First-principles data

We ran r2SCAN+rVV10 on As2 Ba6 N1 Pt1 in P2₁/c and found that its per-atom electron population of the occupied As(4p) states is 4.8, its DOS-weighted average of E − EF over occupied As 4p states is -2.05 eV, its per-atom electron population of the occupied N(2p) states is 4.7 and its DOS-weighted average of E − EF over occupied N 2p states is -1.86 eV.
When Fe2PaTiO6 in P1 is calculated with r2SCAN+U, the per-atom electron population of the occupied Fe(3d) states is 6.2, the Fe 3d-band center vs. VBM (occupied states) is -4.47 eV, the per-atom electron population of the occupied Pa(6d) states is 1.6, the Pa 6d-band center vs. VBM (occupied states) is -5.98 eV, the per-atom electron population of the occupied Pa(5f) states is 1.5 and the Pa 5f-band center vs. VBM (occupied states) is -4.19 eV.
We ran r2SCAN on As1 Co2 N1 Y1 in Cmcm and found that its per-atom electron population of the occupied As(4p) states is 3.8, its DOS-weighted average of E − EF over occupied As 4p states is -5.04 eV, its per-atom electron population of the occupied N(2p) states is 4.2 and its DOS-weighted average of E − EF over occupied N 2p states is -4.83 eV.
We ran r2SCAN+rVV10 on rubidium zinc telluride (Rb₆ZnTe₄) in P6₃mc and found that its per-atom electron population of the occupied Te(5p) states is 5.3 and its Te 5p-band center vs. VBM (occupied states) is -0.76 eV.
When K2B12F12 in C2/c is calculated with r2SCAN, the per-atom electron population of the occupied K(3p) states is 6.0, the K 3p-band center vs. VBM (occupied states) is -12.07 eV, the per-atom electron population of the occupied B(2p) states is 1.8, the B 2p-band center vs. VBM (occupied states) is -4.77 eV, the per-atom electron population of the occupied F(2p) states is 5.5 and the F 2p-band center vs. VBM (occupied states) is -5.08 eV.
When As2 Ba2 O9 Te1 in P1̄ is calculated with r2SCAN, the per-atom electron population of the occupied Te(5s) states is 1.5, the Te 5s-band center vs. VBM (occupied states) is -8.24 eV, the per-atom electron population of the occupied Te(5p) states is 1.9, the Te 5p-band center vs. VBM (occupied states) is -4.34 eV, the per-atom electron population of the occupied O(2p) states is 5.1 and the O 2p-band center vs. VBM (occupied states) is -2.17 eV.
We ran r2SCAN on intermetallic Fe₄Pt₅Al in P4/mmm and found that its per-atom electron population of the occupied Fe(3d) states is 6.5, its DOS-weighted average of E − EF over occupied Fe 3d states is -3.36 eV, its per-atom electron population of the occupied Pt(5d) states is 9.0, its DOS-weighted average of E − EF over occupied Pt 5d states is -4.03 eV, its per-atom electron population of the occupied Al(3p) states is 2.3 and its DOS-weighted average of E − EF over occupied Al 3p states is -5.49 eV.
When intermetallic SmCoIn₅ in P4/mmm is calculated with r2SCAN, the per-atom electron population of the occupied In(5p) states is 2.0 and the DOS-weighted average of E − EF over occupied In 5p states is -3.29 eV.
We ran r2SCAN on Pr3Rh4Sn13 in Pm-3n and found that its per-atom electron population of the occupied Pr(5d) states is 2.3, its DOS-weighted average of E − EF over occupied Pr 5d states is -2.81 eV, its per-atom electron population of the occupied Rh(4d) states is 8.5, its DOS-weighted average of E − EF over occupied Rh 4d states is -2.94 eV, its per-atom electron population of the occupied Sn(5s) states is 1.5 and its DOS-weighted average of E − EF over occupied Sn 5s states is -7.37 eV.
When gold aluminum germanide (Au₆Al₂Ge) in C2/m is calculated with r2SCAN, the per-atom electron population of the occupied Ge(4p) states is 2.9 and the DOS-weighted average of E − EF over occupied Ge 4p states is -4.15 eV.
We ran r2SCAN on O9 P3 Sb1 in Cc and found that its per-atom electron population of the occupied O(2p) states is 5.0 and its O 2p-band center vs. VBM (occupied states) is -3.53 eV.
When lithium barium plutonium oxide (LiBaPuO₅) in C2/c is calculated with r2SCAN+U, the per-atom electron population of the occupied Ba(5p) states is 5.9, the Ba 5p-band center vs. VBM (occupied states) is -10.33 eV, the per-atom electron population of the occupied Pu(6d) states is 1.7, the Pu 6d-band center vs. VBM (occupied states) is -3.18 eV, the per-atom electron population of the occupied Pu(5f) states is 4.7 and the Pu 5f-band center vs. VBM (occupied states) is -1.85 eV.